Computed values

Al,Gd-codoped polar orthorhombic (Pca2_1) Hf0.5Zr0.5O2 with Al on 3.12% and Gd on 3.12% of the cation sites and compensating vacancies on 1.56% of the O sites, stress-free, one quasi-random Hf15Zr15AlGdO63 cell by r²SCAN (remark: not checked against measurements) -> cell parameter a 5.276 angstrom, unit-cell edge b 5.063 angstrom, c-axis lattice parameter 5.097 angstrom
bare RuAl(110), ordered monolayer of the carboxylic acid C19H38O2 (R-COOH → RCOO* + ½ H2, R = octadecyl), 3.99 molecules per nm², 1 per cell by BEEF-vdW on rev-vdW-DF2 geometries (remark: not checked against measurements; r2SCAN+rVV10's magnetism here may be an artefact) -> energy change per molecule on reaction of the gas with the uncoated surface (negative if energy is released) -2.33 eV, Φ_bare 4.90 eV
wurtzite aluminum nitride, defect pair of a Zr atom occupying an Al lattice site and a Be atom occupying an Al lattice site, charge +1, spin 1/2, about C1 symmetry by HSE -> spin population summed over all Al atoms 0.01 electrons, spin population summed over all Be atoms 0.01 electrons, spin population summed over all N atoms 0.99 electrons, spin population summed over all Zr atoms 0.00 electrons
reaction Mo(C6H6)(CO)3* → Mo(cyclo[CCHCHCHCHCH])(CO)3* + H* on Mo(110) precovered with 9.1 NH per nm², 1.75 nm² cell by RPBE//rev-vdW-DF2 (remark: the barrier may be too high, as the path starts above the reactants' lowest state; counts from the reactant's rearranged layer; the top may be too high, as its layer is in a higher form than the reactant's) -> transition-state energy relative to the gas-phase reactant 1.02 eV
amorphous In-Ga-Zn-O (In:Ga:Zn = 1:3:2), Ga atom (with a share of the trapped electrons; neighbours O at 1.95, 1.95 and 1.98 Å; nearest metal Zn at 2.56 Å; 1.46 Å from the defect) at an O vacancy with one H 2.6 Å away (charge -1; as H on metal; the missing O was bonded to 1 Ga and 3 Zn; the metals nearest to the vacant site are Ga at 1.5 Å, Zn at 1.7 Å, Zn at 1.8 Å, Zn at 3.0 Å and Ga at 3.3 Å) by LAK on r2SCAN geometries (remark: such values missed their lab check; a learned potential made the glass; metals trap two of the electrons, and in HSE06 such forms are almost never as stable as charge +1) -> ⁷¹Ga quadrupolar coupling constant C_Q 18.4 MHz, electric-field-gradient (EFG) asymmetry η 0.73
gas-phase proton-transfer reaction SiF(OH)3 + H2O → Si(OH)4 + HF by transition-state theory with Eckart tunneling on PW6B95-D3(BJ)//ωB97X-D3(BJ) (remark: the same calculation in ωB97M-V missed its lab check on rates) -> log10(k∞/cm³ molecule⁻¹ s⁻¹) at 100 °C -28.1, log10(k∞/cm³ molecule⁻¹ s⁻¹) at 200 °C -25.3, log10(k∞/cm³ molecule⁻¹ s⁻¹) at 300 °C -23.4, log10(k∞/cm³ molecule⁻¹ s⁻¹) at 400 °C -22.0
amorphous In-Ga-Zn-O (In:Ga:Zn = 1:3:6), Zn atom (bonded to 4 O; 3.79 Å from the defect) at an O vacancy (charge +2; the missing O was bonded to 1 In and 3 Zn; nearest metals Zn at 2.2 Å, Zn at 2.2 Å, Zn at 2.3 Å, In at 2.4 Å and Zn at 3.0 Å) by r²SCAN (remark: such values missed their lab check; a learned potential made the glass; includes a lasting rearrangement of the glass) -> electric quadrupole interaction constant C_Q(⁶⁷Zn) 25.2 MHz, electric-field-gradient (EFG) asymmetry η 0.58
α-cristobalite SiO2(101) with 4.9 single silanols per nm², band of the symmetric C-H stretch of CH2 bonded to C and N (mixed with the symmetric C-H stretch of CH3 bonded to C; 2 modes per cell) at the reacting site after the step O-SiMe3* + SiH2(NEt2)2 → O-SiH2(NEt2)* + SiMe3(NEt2) (earlier: SiMe3(NMe2) binds at O-H and loses NMe2 as HNMe2), 1.6 nm² cell by r2SCAN+rVV10 (remark: such values missed their lab check in r2SCAN+rVV10; the product may have lower forms) -> intensity-weighted mean harmonic frequency 3021 cm-1, anharmonic vibrational frequency in the Morse approximation 2885 cm-1, harmonic freq. (deuterated, H → D) 2198 cm-1
bare NiSi(010), in the setting Pnma, whose b is the shortest axis, Ti atom (in Br3Ti; bonded to 3 Br, and to 3 Ni and Si of the surface) of reacted TiBr4 (split into Br3Ti (on Ni and Si) and Br (on Si)), coverage 0.89 per nm² by PBEsol ΔSCF on r2SCAN+rVV10 geometries (remark: its lab check passed, but had no case like this; the thin slab distorts; the surface is metastable, as it has a lower form; its calibration, in a metal, may not carry over; other products may be lower; less sure for a transition metal in a compound) -> BE(Ti 2p3/2) relative to the Fermi edge with single-line experimental calibration 454.76 eV
OH/H-terminated Ge(100)-(2×1) (one of each per dimer, all OH on the same side of the dimer row), F atom (bonded to Ge of the surface) of reacted NF3 (split into F2N (on Ge) and F (on Ge)), coverage 0.78 per nm² by HSE06 ΔSCF on r2SCAN+rVV10 geometries (remark: not checked against measurements; other products may be lower) -> F 1s XPS chemical shift referenced to the F atom bonded to N in the free NF3 molecule -5.85 eV
monoclinic zirconium oxide (P21/c, No. 14), Be atom occupying a Zr lattice site, net spin 0 μB at charge 0 and 1 μB at charge -1, in a metastable form at charge -1 by DD-r2SCAN (remark: it has rearranged away from the named sites; the same atoms are lower as another defect; one charge is never the lowest (negative U); one vibration describes it poorly; the host also self-traps holes; from an extrapolated curve; such barriers missed their lab check, and real ones can be far lower) -> activation barrier for capture of a hole at charge -1, Marcus model 0.15 eV
solid Gd(C5HMe4)3 (C5HMe4 has SMILES Cc1c(C)c(C)[cH-]c1C), molecular crystal, space group R-3, 2 formula units per primitive cell, hypothetical packing copied from the Y analogue by rev-vdW-DF2 (remark: this method missed its lab check on differences between like compounds; probably too high, as the crystal has no thermal expansion or disorder) -> Δ_subS at 298 K and 1 bar 237 J/(mol K)
alpha-quartz germanium oxide (P3121, No. 152), defect pair of a P atom occupying a Ge lattice site and an Al atom occupying a Ge lattice site, charge +1, spin 1/2, about C1 symmetry, nucleus: O with 1 Al at 1.69 Å and 1 Ge at 1.72 Å, 2.73 Å from the atom with the most spin by HSE (remark: HSE06, which gave the structure, may spread the hole too far) -> smallest-magnitude principal value of the ¹⁷O hyperfine tensor 6.82 MHz, oxygen-17 hyperfine interaction tensor eigenvalue with the middle absolute value 6.98 MHz, ¹⁷O principal hyperfine coupling constant (largest in magnitude) -22.6 MHz, core spin-polarisation contribution to A_iso(¹⁷O) 8.23 MHz
InAs (F-43m) with F on 3.12% of the As sites (5.6×10²⁰ cm⁻³), periodic array of neutral dopants, at the undoped r2SCAN+rVV10 lattice, site symmetry mm2, no spin-orbit coupling by LAK on r2SCAN geometries (remark: not checked against measurements) -> shift of the lowest VBM sublevel (doped − undoped) -0.098 eV, spectral weight of the lowest VBM-derived level 57 %, energy of the second-lowest VBM-derived level in the doped crystal relative to the undoped VBM -0.009 eV, spectral weight carried by the second-lowest component of the split valence band maximum 30 %
gaseous SnH2I2, name: dihydridodiiodotin by binary-encounter-Bethe (BEB) theory on G0W0 levels//ωB97X-D3(BJ) (remark: this method missed its lab check) -> total electron ionization (EI) cross-section maximum 16.1 Å²
unsupported 6-cation-layer (100) slab cleaved from ferroelectric o-ZrO2 (Pca21), polar axis c, 1×2 cell, bare, doped with 1 Nb for Zr and 1 N for O per 51 Å² cell, dopants in the middle layers by r2SCAN+rVV10 (remark: not checked against measurements; the doped film is only metastable) -> solution energy of Nb taking up monoclinic NbON and giving off monoclinic ZrO2 0.531 eV per Nb, doping-induced change in vacuum-level offset (absolute value) 0.08 eV
rutile stannic oxide (P42/mnm, No. 136), Tc atom occupying a Sn lattice site, charge +1, spin 1, about C2h symmetry, nucleus: O with 3 Sn at 2.05 to 2.08 Å, 3.79 Å from the atom with the most spin, mean of 4 alike by HSE -> isotropic hyperfine interaction with the oxygen-17 nucleus -4.00 MHz, ¹⁷O dipolar hyperfine coupling T (A∥ = a_iso + 2T) -0.60 MHz, CQ(¹⁷O) 6.69 MHz, EFG asymmetry (Vxx − Vyy)/Vzz 0.18, local spin population from Voronoi analysis 0.009 electrons, s-projected spin magnetization within the atom's PAW sphere 0.001 electrons
amorphous InGaO_x (In/Ga = 1/2), Ga atom (bonded to 4 O; to 5 O without the defect; 2.13 Å from the defect) at an O vacancy (charge +2; the missing O was bonded to 3 Ga; nearest metals Ga at 2.0 Å, Ga at 2.1 Å, Ga at 2.2 Å, In at 3.2 Å and Ga at 3.7 Å) by r²SCAN (remark: such values missed their lab check; a learned potential made the glass; includes a lasting rearrangement of the glass) -> ⁷¹Ga quadrupolar coupling constant C_Q -19.2 MHz, electric-field-gradient (EFG) asymmetry η 0.51
amorphous GaZnO_x (Ga/Zn = 1/2), O atom (neighbours Ga at 1.77 Å (which has 3 O), Zn at 1.98 Å (4 O), Zn at 2.04 Å (4 O); 3.35 Å from the defect) at an O vacancy (charge +2; the missing O was bonded to 1 Ga and 2 Zn; nearest metals Zn at 1.7 Å, Ga at 2.6 Å, Zn at 3.1 Å, Zn at 3.2 Å and Ga at 3.3 Å) by LAK with a full core hole on r2SCAN geometries (remark: such values missed their lab check; a learned potential made the glass) -> chemical shift of the O K absorption edge onset vs. the same atom with the defect absent -1.32 eV, change in oxygen K-edge X-ray absorption centroid energy from that of the same atom without the defect -0.30 eV
zinc-blende GaAs (F-43m), Se on As's site next to Zn on Ga's site, charge 0, atom: Se with 3 Ga at 2.52 to 2.53 Å and 1 Zn at 2.58 Å, part of the defect by HSE06 ΔSCF on r2SCAN geometries (remark: such values missed their lab check, which had only other elements; one k-point can split like atoms by about 0.3 eV) -> Se 3d core-level binding energy shift relative to substitutional Se on the As site in charge state +1 -0.41 eV
bare hexagonal La2O3(0001), O atom (bonded to C; O-C 1.14 Å) of intact adsorbed Mo(CO)6, coverage 0.83 per nm² by r2SCAN+rVV10 (remark: a bond of the surface opens) -> height z (z = 0 at the top heavy atom of the adsorbate-free surface) 5.2 angstrom
reaction Rh(EtCp)(chd)* + O* → Rh(cyclo[C(CHCH3)CHCHCHCH])(chd)* + OH* on Rh(211) precovered with 7.9 O per nm², 1.78 nm² cell, chd: 1,3-cyclohexadiene by harmonic transition-state theory on rev-vdW-DF2 (remark: this method missed its lab check on clean surfaces' barriers; the layer rearranges into a higher form than its reference, and a lower one may exist; an adsorbate's ring lies on the surface, and has nearly left its metal; may be too fast, as any rise to the separated fragments isn't counted) -> log10 of the forward rate constant in site⁻¹ s⁻¹ at 200 °C and unit coverages 3.1, log10 of the forward rate constant in site⁻¹ s⁻¹ at 300 °C and unit coverages 4.9, log10 of the forward rate constant in site⁻¹ s⁻¹ at 400 °C and unit coverages 6.2
RuTi (Pm-3m), Zr migration by the vacancy mechanism, starting from Zr on Ru's site and a vacancy of Ru, whose lowest pair has Zr moved to Ti's site, rich limits set by the pure elements or spontaneous vacancies, ignoring other compounds by r²SCAN (remark: this method missed its lab check; a structure wasn't relaxed in its final electronic state; may not be converged with the cell's size; an upper bound; diffusion in real samples may be far faster) -> diffusion activation energy at the equilibrium vacancy concentration under Ru-rich conditions 6.70 eV, diffusion activation energy at the equilibrium vacancy concentration under Ti-rich conditions 5.00 eV
Ir(111) surface with a 1/4 ML (2×2) oxygen overlayer in fcc hollow sites, Ti atom (bonded to 4 F, and to O of the surface) of intact adsorbed TiF4, coverage 0.98 per nm² by r2SCAN ΔSCF on r2SCAN+rVV10 geometries (remark: not checked against measurements; partly dissociated, with a bond stretched by over 18%; a bond of the surface opens; less sure for a transition metal in a compound) -> work-function-corrected Ti 2p3/2 binding energy shift vs. Ti with 4 bonded F neighbours in TiF4 vapour (Φ of the adsorbate-free surface added) -5.39 eV, Ti 2p3/2 binding-energy shift excluding final-state relaxation, with the pre-adsorption surface work function added (reference: Ti bonded to 4 F in gas-phase TiF4) -1.38 eV, final-state (FS) term of the Ti 2p3/2 CLS (ref. Ti bound to 4 F in TiF4 gas, adsorbate-free surface WF added) -4.01 eV
zb-AlN:Ca,Ge with Ca on 16.7% and Ge on 16.7% of cation sites, stress-free, one quasi-random Al32Ca8Ge8N48 cell by r2SCAN+rVV10 -> unit-cell volume per cation site 23.00 Å3
H interstitial in amorphous In-Ga-Sn-Zn-O with atomic ratio In:Ga:Sn:Zn = 2:1:1:2, 145-atom sample no. 3 by HISS (remark: a learned potential made the glass; not checked against measurements) -> (+1/-1) transition level below the conduction band minimum (most stable site for each charge state, hydride only for charge -1) -0.39 eV, (+1/-1) charge transition level below the conduction band minimum, between the most stable site of each charge state 0.04 eV
HfZrO4 (HZO) (Pc, No. 7), defect pair of a Ga atom occupying a Hf lattice site and an Al atom occupying a Zr lattice site, polar orthorhombic phase, Hf and Zr in alternate (001) planes, charge -1, spin 1/2, about C1 symmetry by HSE (remark: this charge is never the stable one) -> spin population summed over all Al atoms -0.01 electrons, spin population summed over all Ga atoms 0.00 electrons, spin population summed over all Hf atoms 0.00 electrons, spin population summed over all O atoms 1.02 electrons, spin population summed over all Zr atoms -0.01 electrons
zinc blende SiGe, defect pair of a H interstitial defect and a Ga atom occupying a Si lattice site, an ordered alloy, charge -1, spin 1/2, about Cs symmetry, nucleus: Si with 1 H at 1.58 Å and 3 Ge at 2.37 Å, with the most spin by r2SCAN on HSE06 geometries (remark: this charge is never the stable one; probably depends on the cell's size) -> local spin population from Voronoi analysis 0.136 electrons
a single Zr adatom on θ-TaN(0001), with a full layer of NH in the places of the next N by RPBE (remark: the same calculation in r2SCAN+rVV10 missed its lab check on barriers; it has partly or wholly broken a bond of the surface; an idealized termination) -> Ea for hopping along the fast-diffusion direction 1.448 eV
short-circuited TiN(111)/Pca2_1-Hf0.5Zr0.5O2(001)/TiN(111) heterostructure with each electrode terminated by its Ti plane, 8 cation planes thick, ordered alloy, rock-salt TiN strained to fit the film, abrupt single-domain model, polarization counted from cubic fluorite, with Ti in place of all the outermost cations at its top interface, polarized toward the top interface by PBEsol on r2SCAN+rVV10 geometries (remark: not checked against measurements; sensitive to spin; the film became distorted at an interface) -> out-of-plane electric field Ez inside the film (negative if antiparallel to P) -0.9 MV/cm
Re (rhenium) (P63/mmc, No. 194), free-standing 2.9 nm thick (0001) film, 13 atomic layers, 300 K, current along [1-100] by RPBE on rescaled r2SCAN geometries (remark: not checked against measurements; a lower magnetic state may have been missed) -> Sharvin conductance per width GSh/W at a Fermi-level offset of -0.2 eV 45.5 G₀/nm, Sharvin conductance per width GSh/W at a Fermi-level offset of -0.1 eV 43.0 G₀/nm, Sharvin conductance per width GSh/W at a Fermi-level offset of +0.1 eV 39.2 G₀/nm, Sharvin conductance per width GSh/W at a Fermi-level offset of +0.2 eV 38.6 G₀/nm
AlF3 (aluminum trifluoride), recoiling Al atom, α-AlF3 structure, bonded to 6 F, 176-atom cell at 0 K, kicked about 3° off [0001], 52° from pointing at a bonded neighbour, on a line that passes 1.4 Å from the F atom 1.1 Å ahead, one trajectory after a recoil of 9.09 eV by PBEsol on r2SCAN geometries (remark: not checked against measurements) -> max. PE over trajectory frames (perfect lattice taken as zero) 7.08 eV